DFT results

Task: estimate the rev-vdW-DF2 result for Mg in place of one Si atom in the top plane of the Co/Si-terminated CoSi2(110) surface.
Answer: Mg z-coordinate relative to the top atoms of the clean slab (positive towards vacuum) 0.43 Å, Mg off-centering distance 0.49 Å, d_min(Mg–Co) 2.59 Å, d_min(Mg–Si) 2.75 Å, partial charge on Mg from Bader analysis 1.38 e and maximum relaxation distance of any host atom 0.21 Å